PBEsol+D3 run on In4AlAs3PSb in P1 finished: E_f = -0.22 eV/atom
DFT (LDA) run on CdSe, slab model of the (110) surface, around 9 Å in thickness finished: EA = 4.76 eV
DFT (PBEsol) run on Ca2MnFeSi2 in P-4m2, Ni substituting for Fe, 1 in 4 finished: DOS within ~0.4 eV of EF = 0.695 states/eV per atom, spin polarization ratio near the Fermi energy = -16.63 %, net spin magnetisation per cell = 10.51 μ_B, largest local spin magnetic moment μ_spin = 2.058 μ_B
HSE03 run on C, O substituting for C in a sheet, 1 in 32 finished: ionization energy = 4.17 eV
DFT (LDA) run on Si2CGe in P3m1, P substituting for Si (3-fold site), 1 in 18 (remark: doubtful: it includes the strain energy of another functional's geometry) finished: energy of substitution = 1.05 eV
LAK run on F₄GaK(100) slab in I4̄m2, 11.2-Å-thick slab finished: EA = 3.39 eV
PBE0 run on ordered LiTa₀.₅Nb₀.₅O₃ in R3, tungsten on the tantalum site (W_Ta), sublattice concentration 1/4 finished: calculated largest spacing between adjacent energy levels near the Fermi level = 3.867 eV, calculated E_LUMO − E_HOMO = 0.000 eV
DFT (PBE) run on Cl₆CoIr, atomically thin sheet finished: EA = 5.33 eV
DFT (PBE) run on SSeTi in P3̄m1, neutral titanium vacancy (V_Ti) (next to 6 S), 24-atom supercell, referenced to the pure elements (remark: doubtful: it includes the strain energy of another functional's geometry) finished: energy of formation = 7.00 eV
DFT (r2SCAN) run on HfO₄Sn in P2₁2₁2 finished: E_f = -2.88 eV/atom
DFT (PBEsol) run on CTa, slab model of the (001) surface, ≈9 Å thick, Ta → Nb substitution at the outermost Ta sites finished: ⟨dNN⟩ = 2.131 Å, out-of-plane distance between the outermost atoms = 6.727 Å, distance from a substituent to the closest unsubstituted atom of the slab = 2.050 Å
MACE-MPA-0 (machine-learned potential) run on ordered Hf₀.₅Ti₀.₅Si₄C₅ in Cm finished: cell volume per atom = 11.3 Å³/atom
r2SCAN+D3(BJ) run on InSbSe3, P substituting for Se (next to 3 Sb) in a sheet, 16.7% P (remark: doubtful) finished: work function φ = 6.17 eV
DFT (PBE) run on Ge₂RbRu₂ in Fddd finished: E_f = -0.03 eV/atom
hybrid DFT (HSE06) run on BiSb₃Se₄Te₂ in Pm, atomically thin sheet, 2-layer finished: EA = 4.60 eV
WC run on GaInO₃(0001) slab in R3̄, 9.5-Å-thick slab finished: calculated energy gap = 1.67 eV [measured: bulk GaInO3 (β-Ga2O3 type, C2/m): band gap = 3.3 eV (approximate)]
DFT (LDA) run on PbSe in Cmcm finished: E_f = -0.47 eV/atom [measured: PbSe (Fm-3m): formation enthalpy = -102.9 kJ/mol, or -0.5332 eV/atom (298 K)]
PBE+D4 run on As₂S₂Se in Cm finished: cell volume per atom = 21.3 Å³/atom
PET-OMAD-S (machine-learned potential) run on Si₅Sn in P3m1 finished: cell volume per atom = 22.1 Å³/atom
PW91 run on GeSi3 in R3m (remark: doubtful: it includes the strain energy of another functional's geometry) finished: E_f = 0.02 eV/atom
SevenNet-0 (machine-learned potential) run on InO₆Ti₃ in R3 finished: bulk modulus B = 107 GPa
DFT (PBEsol) run on ZrTaNb2N4 in P-6m2, neutral Zr vacancy, 32-atom cell, from the pure elements finished: energy of formation = 2.38 eV
DFT (r2SCAN) run on RuRh in R-3m, (11-20) surface, 5.4 Å film finished: DOS within ~0.2 eV of EF = 1.515 states/eV per atom
DFT (PBE) run on BaCdFP(100) slab in P4/nmm, 8.7-Å-thick slab finished: ionization energy = 3.69 eV
PBE+D3(BJ) run on As in Cmce, Ge substituting for As, 1 in 24 finished: lattice parameter a = 3.720 Å, b = 10.91 Å, c = 4.261 Å, mean dopant-site bond length (CN = 3) = 2.528 Å, ΔV_atom/V_atom = -0.658 %
DFT (PBEsol) run on BaMg4La in F-43m, neutral La interstitial, 24-atom cell, from the pure elements finished: energy of formation = 1.60 eV
vdW-DF-C09 run on Al₂Ge₂S₅ in P3̄m1, atomically thin sheet, 1L finished: E_f = -0.86 eV/atom
rev-vdW-DF2 run on BiGeSbTe₄ in P2₁/m, atomically thin sheet, 1L finished: calculated minimum vertical band gap = 0.957 eV [measured: bulk BiGeSbTe4 (trigonal, R-3m): band gap = 0.2 eV]
EAM (force field) run on Ag₃Al in Pm3̄m finished: elastic Debye temperature θD = 245.8 K
DFT (r2SCAN) run on CoFe₂Ni₂ in I4/mmm finished: DOS within ~0.2 eV of EF = 0.772 states/eV per atom, spin polarization ratio near the Fermi energy = -64.00 %, largest local spin magnetic moment μ_spin = 2.838 μ_B
DFT (r2SCAN) run on spinel Co₂NiS₄, arsenic on the sulfur site (As_S), 6.25% As substitution finished: DOS within ~0.4 eV of EF = 0.517 states/eV per atom
DFT (PBE) run on ordered AlP₀.₆As₀.₄(112̄0) slab in R3m, 7.9-Å-thick slab finished: EA = 4.46 eV